Calculated properties

r²SCAN+rVV10 predicts that Fe2VSe4 (Cm, no. 8) has an E_exf of 18.7 meV Å⁻², an E_exf per atom of 61 meV per atom, a monolayer density of states at the Fermi level of 0.44 per eV per atom, a vacuum potential jump across the isolated layer of 0.10 eV and a geometric thickness of one layer (without vdW radii) of 3.74 Å.

r²SCAN+rVV10 with HSE06 band edges gives the point defect S_{i} in orthorhombic germanium disulfide (Fdd2, no. 43) (remark: further charges may be stable; From another starting structure this defect rearranged the whole cell, so a lower form exists, its energies are upper limits, and its levels may be wrong) a ZPL of the conduction-band-to-defect transition (initial charge state +1) of 2.68 eV, a relaxation energy E_rel (electron capture, initial charge +1) of 0.93 eV, a PL peak position for radiative electron capture by the +1 charge state of 1.75 eV and a photoluminescence linewidth at 300 K for recombination of a conduction-band electron with the defect in charge state +1 of 0.54 eV.